{"formula": "CdMg2ZnSe4", "sg": "P-42m", "xc": "DFT-HSE06", "remark": "doubtful: it includes the strain energy of another functional's geometry", "enthalpy of mixing ΔH_mix from the P-43m end members CdZn3Se4 and CdMg3Se4 [meV/atom]": 4.568}